With r2SCAN, we obtain for a dilute Sr solute in δ′-NbN in P63/mmc an enthalpy of solution of Sr substituting for Nb of 1.41 eV, a ΔH_sol(Sr on Nb site) at saturation of 2.95 eV, a ΔV per Sr-for-Nb substitution of 8.5 Å3 and an E_b(Sr_Nb–vacancy) of 0.55 eV.